According to HSE06 on r²SCAN geometries, an In atom (bonded to 6 O; 3.75 Å from the defect) at interstitial H (charge -1; as H on metal; nearest metals In at 1.8 Å, In at 2.0 Å, In at 2.9 Å, In at 2.9 Å and In at 3.0 Å) in amorphous indium zinc oxide with an atomic In:Zn ratio of 1:1 (remark: such values missed their lab check, which had only other elements; a learned potential made the glass; usually not the lowest form at this charge) has a ¹¹⁵In nuclear quadrupole coupling constant (C_Q) of -140 MHz. At the harmonic transition-state theory on optB88-vdW//rev-vdW-DF2 level, the reaction CH3* → CH2* + H* on Si-terminated NbSi2(10-12) (remark: the same calculation in rev-vdW-DF2 missed its lab check on barriers; the barrier may be too low, as DFT didn't follow the whole path) shows a log10 k_f(200 °C) in s⁻¹ of 4.1, a log10 k_f(300 °C) in s⁻¹ of 5.6, a log10 k_f(400 °C) in s⁻¹ of 6.7 and a lg(k_rev/s⁻¹) at 300 °C, site-normalised, unit coverages of 6.0. At the DFT-r2SCAN level, Mn on Ga's site next to a vacancy of Ga in wurtzite GaN (P63mc) (net spin 4 μB at charge +1 and 5 μB at charge 0) (remark: the spin is unsure; a lower electronic state was found; such barriers missed their lab check, and real ones can be far lower) shows a Marcus barrier for conduction-band electron capture by the +1 charge state of 0.23 eV, a height of the crossing point above the initial-state minimum in the configuration coordinate diagram, hole capture at q = 0 of 0.08 eV and a Marcus barrier for hole capture in charge state 0 of 0.05 eV. According to optB88-vdW//r²SCAN+rVV10, the reaction Mo(CO)6 → Mo(CO)5* + CO at a full inhibitor layer of acetylacetone (enol) (bound by Hacac + OH* → C5H7O2* + H2O; 3.6 per nm²), less one molecule per cell, on amorphous Al2O3 with 7.2 OH per nm² (1.11 nm² cell) (remark: not checked against measurements; one patch of a glass that a learned potential made; the slab has a lower form) has a TS energy relative to separated reactants of 1.02 eV, an E_TS − E_IS, with the adsorbed state as initial state (IS) of 1.67 eV, a final-state energy with products adsorbed, relative to reactants at infinite separation of 0.78 eV and an E(separated products) − E(separated reactants) of 0.66 eV.